According to HSE06 ΔSCF on r²SCAN+rVV10 geometries, a C atom (bonded to O and 3 C; one of 4 alike) of intact adsorbed Hf(OtBu)4 on hydroxylated monoclinic HfO2(-111), with 2.3 terminal OH and 2.3 bridging OH per nm² (coverage 0.57 per nm²) (remark: its lab check passed, but had no case like this) has a C 1s BE (vs. E_vac of the adsorbate-free surface, one-point calibration to experiment) of 291.51 eV.
At the transition-state theory on HSE06-D3(BJ)//r²SCAN+rVV10 with a CCSD(T) cluster correction level, the reaction O-H* + Si3H8 → O-SiH2(SiH3)* + SiH4 (first ligand exchange) on α-cristobalite SiO2(101) with 4.9 single silanols per nm² (1.63 nm² cell) (remark: r2SCAN+rVV10 missed its lab check on barriers) shows a log10 of the barrier-crossing rate in s⁻¹ per vacant site from the gas phase at 100 °C and 1 Torr of -18.3, a log10 of the barrier-crossing rate in s⁻¹ per vacant site from the gas phase at 200 °C and 1 Torr of -14.3, a log10 of the barrier-crossing rate in s⁻¹ per vacant site from the gas phase at 300 °C and 1 Torr of -11.8, a log10 of the barrier-crossing rate in s⁻¹ per vacant site from the gas phase at 400 °C and 1 Torr of -9.9, a log10 of the first-order rate constant in s⁻¹ for barrier crossing from the adsorbed state at 100 °C of -13.9 and a log10 of the first-order rate constant in s⁻¹ for barrier crossing from the adsorbed state at 200 °C of -8.5.